DFT results

Q: What does HSE06 on r2SCAN geometries give for a Ga atom (neighbours O at 1.84, 1.85 and 1.89 Å; nearest metal Zn at 2.90 Å; 1.97 Å from the defect) with the most spin in its sphere at an O vacancy holding one H (charge 0; as H on metal; the missing O was bonded to 1 In, 1 Ga and 2 Zn; nearest metals Ga at 2.0 Å, Zn at 2.2 Å, In at 2.3 Å, Zn at 2.4 Å and In at 3.5 Å) in InGaZnO4 in the amorphous state (remark: not checked against measurements; a learned potential made the glass; it may ionize in a larger cell; this method's Ga and In couplings were 30 to 70% too small in two measured radicals; the isotropic part lacks core polarization; this form is never the stable one in HSE06)?
A: The Fermi contact term of the ⁶⁹Ga nucleus is 3431 MHz, the ⁶⁹Ga hyperfine tensor principal component with the smallest absolute value is 3356 MHz, the principal ⁶⁹Ga HFCC (middle in magnitude) is 3356 MHz and the ⁶⁹Ga hyperfine principal value (largest in magnitude) is 3580 MHz.